Simulation summary

- Ru(0001) with one hcp-bound O atom per four top-layer Ru atoms (2×2 periodicity), surface Ru atom (bonded to H, O and 9 Ru; 1.1 Å below the adsorbate-free surface's top heavy atom; one of 2 alike) beside reacted H2Se (split into HSe (on Ru) and H (on Ru)), θ = 0.99 nm⁻²: PBEsol ΔSCF on r2SCAN+rVV10 geometries (remark: its lab check passed, but had no case like this; other products may be lower) core-level Ru 3d5/2 binding energy (from the Fermi level, calibrated to one measured line) 280.04 eV, core-level Ru 3d5/2 binding-energy shift (relative to the substrate's own line) 0.04 eV
- clean (110) surface of RuAl, surface Ru atom (bonded to 6 Al and 4 Ru, and to N of the adsorbate; 0.2 Å above the adsorbate-free surface's top heavy atom) beside reacted Co(CO)3(NO) (split into C2CoNO3 (on Al and Ru) and CO (on Ru)), θ = 1.00 nm⁻²: r2SCAN ΔSCF on r2SCAN+rVV10 geometries (remark: its lab check passed, but had no case like this; its calibration, in a metal, may not carry over; other products may be lower) core-level Ru 3d5/2 binding energy (from the Fermi level, calibrated to one measured line) 279.34 eV